{"compound": "gersdorffite (nickel arsenide sulfide)", "space_group": "P2_13, #198", "system": "neutral S antisite on the Ni site (SNi), 24-atom cell, from the pure elements", "method": "DFT (r2SCAN)", "defect formation energy [eV]": 2.38}
{"compound": "Nb10Ge7", "space_group": "P-31m, #162", "system": "neutral Nb vacancy (VNb) (site 3 of 3), 34-atom cell, Nb-rich", "method": "hybrid DFT (HSE06)", "remark": "doubtful: it includes the strain energy of another functional's geometry", "defect formation energy [eV]": 1.87}